{"formula": "MgTa2B4O12", "sg": "P-1", "xc": "r²SCAN", "ρ_calc [g cm⁻³]": 5.22, "signed distance to the hull of all other phases (positive above) [meV/atom]": 97, "atomization energy per atom [eV atom⁻¹]": 6.80}
{"formula": "manganese trichloride", "sg": "Cc", "xc": "r2SCAN+U", "calculated min. direct gap [eV]": 0.81}
{"formula": "AuCuCl4", "sg": "C2/c", "xc": "r²SCAN", "smallest principal value of the conduction-band effective mass tensor [m_e]": 0.78, "m*e along the heaviest axis [m_e]": 2.20, "electron density-of-states effective mass [m_e]": 1.59, "energy of the next band above the CBM at the same k-point, relative to the CBM [eV]": 0.29, "smallest splitting between the lowest and next conduction bands near the conduction band minimum [eV]": 0.05, "effective hole mass mh* along the direction of smallest mass [m_e]": 2.25}
{"formula": "ZnIn4SeS4", "sg": "R3m", "xc": "r2SCAN+rVV10", "energy separation to the next band at the valence band maximum [eV]": 0.00, "smallest splitting between the lowest and next conduction bands near the conduction band minimum [eV]": 0.91, "smallest energy separation to the next band among states near the valence band maximum [eV]": 0.00, "max(⟨me*⟩, ⟨mh*⟩) [m_e]": 0.67, "contrast between electron and hole directions": 13.7}
{"formula": "Pb2BO3F", "sg": "P63/m", "xc": "r²SCAN", "formation energy per atom [eV atom⁻¹]": -2.06}
{"formula": "Sr3W2O9", "sg": "R-3c", "xc": "r²SCAN", "volume per atom [Å³ per atom]": 13.3}
{"formula": "HoPrO2Te", "sg": "I4mm", "case": "temperature: 300", "xc": "Boltzmann equation in r2SCAN", "κl,avg (300 K, phonon BTE, r2SCAN) [W/(m K)]": 4.68, "κ_lat along the lowest-conductivity axis (T = 300 K, r²SCAN) [W/(m K)]": 1.70, "lattice thermal conductivity anisotropy κ_max/κ_min at room temperature (r2SCAN)": 3.6, "average frequency-normalised phonon broadening at room temperature at the r2SCAN level [%]": 1.9, "Wigner coherence term as a fraction of the total lattice thermal conductivity at room temperature (r2SCAN, Boltzmann transport) [%]": 3}
{"formula": "Tc3N", "sg": "P-6m2", "xc": "r²SCAN", "formation energy per atom [eV atom⁻¹]": -0.20}
{"formula": "CaTe2Br", "sg": "Cmcm", "xc": "r2SCAN+rVV10", "ρ_calc [g cm⁻³]": 5.25, "signed distance to the hull of all other phases (positive above) [meV/atom]": 74, "atomization energy per atom [eV atom⁻¹]": 3.45, "DOS at EF [per eV per atom]": 0.16}
{"formula": "Rh2CsAs2", "sg": "I4/mmm", "xc": "r²SCAN", "volume per atom [Å³ per atom]": 24.1}
{"formula": "SnAu2Na2", "sg": "R-3m", "xc": "r²SCAN", "net spin moment [μB per atom]": 0.00}
{"formula": "Bi2Rh2Cs", "sg": "I4/mmm", "xc": "r²SCAN", "formation energy per atom [eV atom⁻¹]": -0.33}
{"formula": "ThNbB4", "sg": "Cmmm", "xc": "r²SCAN", "volume per atom [Å³ per atom]": 11.8}
{"formula": "sodium tetrachloropalladate(II)", "sg": "P4/mmm", "xc": "HSE06", "calculated Eg [eV]": 2.59}
{"formula": "AuCsSe2", "sg": "P4/mbm", "xc": "r2SCAN, of the electrons alone, at long wavelengths", "refractive index anisotropy (Δn)": 1.172, "refractive index": 2.582}
{"formula": "ScCoNiSi2", "sg": "I-4m2", "case": "wavelength: 633, thickness: 10", "xc": "PBEsol, from the optical spectrum", "plasma frequency of the Drude term [eV]": 3.31}
{"formula": "Ta2InS4", "sg": "P3m1", "xc": "r2SCAN+rVV10", "volume per atom [Å³ per atom]": 20.2}
{"formula": "strontium germanate", "sg": "Pm-3m", "case": "temperature: 300", "xc": "Boltzmann equation in PET-MAD (on a structure that the potential relaxed and DFT didn't)", "Tr(κL)/3 at room temperature (BTE, ML interatomic potential) [W/(m K)]": 11.40, "lattice contribution to the thermal conductivity at room temperature, maximum over all directions (Boltzmann transport, machine-learnt potential) [W/(m K)]": 11.40, "MLIP-BTE phonon thermal conductivity at room temperature, minimised over all directions [W/(m K)]": 11.4, "κL,max/κL,min at room temperature (MLIP, BTE)": 1.00, "orientation-averaged phonon thermal conductivity at room temperature excluding phonon-isotope scattering (BTE with MLIP force constants) [W/(m K)]": 11.50, "avg. phonon linewidth/frequency (300 K, BTE, ML potential) [%]": 2.7}
{"formula": "Rh5Sc3Pr4O18", "sg": "P21", "xc": "r2SCAN, of the electrons alone, at long wavelengths", "refractive index": 2.779, "refractive index anisotropy (Δn)": 0.192}
{"formula": "HgSrGeSe4", "sg": "Ama2", "xc": "at 0 K, r2SCAN+rVV10", "maximum rij^S [pm/V]": 2.68, "maximum clamped electro-optic figure of merit n³r [pm/V]": 62.2, "highest ratio of constant-strain n³r to relative permittivity along the field [pm/V]": 4.79}
{"formula": "disulfur dibromide", "sg": "Aea2", "xc": "r2SCAN+rVV10", "formation energy per atom [eV atom⁻¹]": -0.05}
{"formula": "BiAcTe", "sg": "I4/mmm", "xc": "PBEsol", "volume per atom [Å³ per atom]": 34.0}
{"formula": "AlNaSeS", "sg": "Cc", "xc": "r²SCAN", "ε_elec from r2SCAN": 4.05}
{"formula": "HfK2S2F2", "sg": "C2/m", "case": "start: r²SCAN", "xc": "GW (G0W0 from r2SCAN)", "calculated Eg [eV]": 3.89}